First-principles data

formula; space group; case; theory; remark; isotropic part of the ¹⁷O hyperfine tensor [MHz]; anisotropic ¹⁷O hyperfine coupling constant b (A∥ = a + 2b) [MHz]
cubic yttrium(III) oxide; Ia-3; Ca-H pair (Ca(Y)–H(i)), charge -1, spin 1/2, on the Y site with 6 O at a mean 2.28 Å, about C1 symmetry, nucleus: O with 4 Y at 2.26 to 2.31 Å and 1 H at 2.51 Å, 2.51 Å from the atom with the most spin; r2SCAN on HSE06 geometries; "this charge is never the stable one; in a test radical the isotropic part was over 25% off the all-electron value"; -17.4; -9.27
B4 zinc(II) oxide; -; Cu-Li pair (Cu(Zn)–Li(Zn)), charge 0, spin 1, about Cs symmetry, nucleus: O with 1 Cu at 1.90 Å and 3 Zn at 2.02 to 2.04 Å, 1.9 Å from the atom with the most spin, mean of 2 alike; r2SCAN on HSE06 geometries; in a test radical the isotropic part was over 25% off the all-electron value; -25.9; -15.2